DFT results

At the TASK level, a near-interface Ga vacancy, Al2O3 on As-terminated (001) In0.5Ga0.5As (5.4 Å into the In0.5Ga0.5As from interface 2, the lower As-terminated (001) face of In0.5Ga0.5As against Al2O3, at a site bonded to 4 As) (remark: one site in one model; shallow levels aren't counted; the defect moves or rebonds away from this site; includes a wider rearrangement of the stack) shows a stable charge state at the VBM of In0.5Ga0.5As of 1 e and a stable defect charge state at E_F = E_C of In0.5Ga0.5As of -3 e.